Simulation summary

DFT (LDA) gives YTaSe₃S₃ (#6) (remark: doubtful: it includes the strain energy of another functional's geometry) a ΔH_mix relative to YTaS₆ (Pm) and YTaSe₆ (Pm) of 19.32 meV per atom.